First-principles data

r2SCAN+rVV10 predicts that CO adsorbed on hydroxylated monoclinic ZrO2(001), with 7.5 bridging OH per nm² (coverage 0.93 per nm², intact) (remark: not checked against measurements) has an adsorption energy (negative if bound) of -0.41 eV.

ωB97M-V//r2SCAN+rVV10 predicts that AlMe2(OiPr) adsorbed on 4H-SiC(0001), with one H on each top Si atom (molecular adsorption, coverage 1.02 nm⁻²) (remark: not checked against measurements; counts from the monomer, though the vapour can be largely dimers) has an adsorption energy (negative if bound) of -0.60 eV.

RPBE-D3//r2SCAN+rVV10 gives MeNH2 adsorbed on bare monoclinic HfO2(-111) (molecular adsorption, coverage 0.76 nm⁻²) an adsorption energy (negative if bound) of -1.39 eV.

ωB97M-V//r2SCAN+rVV10 predicts that GeH<sub>4</sub> adsorbed on GaN(0001) with NH<sub>2</sub> on 3/4 of the top Ga atoms and NH<sub>3</sub> on the remaining 1/4 (molecular adsorption, coverage 0.95 nm⁻²) (remark: not checked against measurements; the slab has an unscreened polarization field) has an adsorption energy (negative if bound) of -0.24 eV.

optB88-vdW//rev-vdW-DF2 gives CH<sub>3</sub> adsorbed on (110)-oriented, Al/Rh-terminated RhAl after prior adsorption of 3.0 CH<sub>2</sub>CHCH<sub>2</sub> per nm² (slab cell with a surface area of 1.01 nm²) (remark: the same calculation in rev-vdW-DF2 missed its lab check on clean surfaces) an adsorption energy E<sub>ads</sub> (negative = bound) of -1.84 eV and an adsorption energy relative to that on the clean surface (positive = destabilized) of -0.01 eV.

rev-vdW-DF2//r2SCAN+rVV10 predicts that adsorbed N<sub>2</sub>H<sub>4</sub> on β-Ga<sub>2</sub>O<sub>3</sub>(010) after fluorination to 2.9 terminal plus 8.7 bridging F per nm² (molecular adsorption, coverage 0.73 nm⁻²) (remark: not checked against measurements; the surface is metastable, as it has a lower form; a bond of the surface opens) has an adsorption energy (negative if bound) of -2.08 eV.

RPBE//rev-vdW-DF2 gives HCHO adsorbed on Al-terminated Ni2Al3(10-11) (remark: the same calculation in rev-vdW-DF2 missed its lab check) an adsorption energy E<sub>ads</sub> (negative = bound) of -2.02 eV and an E<sub>f</sub> [CH<sub>4</sub>(g)/H<sub>2</sub>O(g)/H<sub>2</sub>(g) reference] of 0.35 eV.

r2SCAN+rVV10//rev-vdW-DF2 predicts that the H<sub>2</sub>/CoSi(100) adsorption system (Co/Si-terminated, precovered with 13.7 Si atoms nm⁻²) (slab cell with a surface area of 1.17 nm²) (remark: the same calculation in rev-vdW-DF2 missed its lab check on clean surfaces; the slab's lower magnetic state isn't used) has an adsorption energy E<sub>ads</sub> (negative = bound) of -0.05 eV.

ωB97M-V//r2SCAN+rVV10 gives MeOH adsorbed on fluorinated bixbyite Y2O3(111), with 9.3 F per nm² (coverage 0.52 per nm², intact) (remark: not checked against measurements; one of several forms of this termination) an adsorption energy (negative if bound) of -0.94 eV.

r2SCAN+rVV10//rev-vdW-DF2 predicts that H<sub>2</sub> adsorbed on Al-terminated Al<sub>3</sub>Ti(110) precovered with 8.6 I per nm² (slab cell with a surface area of 1.4 nm²) (remark: the same calculation in rev-vdW-DF2 missed its lab check on clean surfaces; the surface itself rearranges; the layer rearranges into a lower form than its reference; the layer has a lower arrangement that the search missed; the search may have missed a lower arrangement of the layer; may include a further rebuilding of the surface) has an adsorption energy E<sub>ads</sub> (negative = bound) of -0.06 eV and an adsorption energy relative to that on the clean surface (positive = destabilized) of -0.02 eV.

ωB97M-V//r2SCAN+rVV10 predicts that trisilylamine adsorbed on a free monolayer of WS2 (molecular adsorption, coverage 0.72 nm⁻²) (remark: not checked against measurements) has an adsorption energy (negative if bound) of -0.61 eV.

rev-vdW-DF2 gives MoOBr<sub>2</sub> adsorbed on Si-terminated Mo<sub>3</sub>Si(110) precovered with 11.8 O per nm² (slab cell with a surface area of 1.35 nm²) (remark: this method missed its lab check on clean surfaces; the surface itself rearranges; the layer rearranges into a higher form than its reference, and a lower one may exist; the layer has a lower arrangement that the search missed) an adsorption energy E<sub>ads</sub> (negative = bound) of -2.51 eV and an adsorption energy relative to that on the clean surface (positive = destabilized) of 1.69 eV.

optB88-vdW//rev-vdW-DF2 predicts that CH3 adsorbed on Al-terminated γ-TiAl(110) precovered with 15.3 Al per nm² (slab cell with a surface area of 1.37 nm²) (remark: the same calculation in rev-vdW-DF2 missed its lab check on clean surfaces) has an adsorption energy E<sub>ads</sub> (negative = bound) of -2.65 eV and an adsorption energy relative to that on the clean surface (positive = destabilized) of -0.77 eV.

RPBE//rev-vdW-DF2 gives Cl adsorbed as a single atom on NiAl(110) with Al/Ni termination and 5.3 C<sub>2</sub>H<sub>5</sub> units per nm² preadsorbed (slab cell with a surface area of 0.94 nm²) (remark: the same calculation in rev-vdW-DF2 missed its lab check on clean surfaces; the layer rearranges into a lower form than its reference) an adsorption energy E<sub>ads</sub> (negative = bound) of -2.66 eV and an adsorption energy relative to that on the clean surface (positive = destabilized) of 0.11 eV.

RPBE-D3//r2SCAN+rVV10 gives ZnEt2 adsorbed on Ge(100)-(2×1), with one SH and one H on each dimer, and every SH on the same side of the row (coverage 0.78 per nm², intact) (remark: not checked against measurements; at best metastable, as a reacted form is lower in r2SCAN+rVV10) an adsorption energy (negative if bound) of -0.58 eV.

optB88-vdW//rev-vdW-DF2 predicts that N<sub>2</sub>H<sub>4</sub> adsorbed on Ir(111) precovered with hexafluoroacetylacetonate at 1.9 per nm² (1.61 nm² cell, hfac: hexafluoroacetylacetonate) (remark: the same calculation in rev-vdW-DF2 missed its lab check on clean surfaces) has an adsorption energy E<sub>ads</sub> (negative = bound) of -2.34 eV.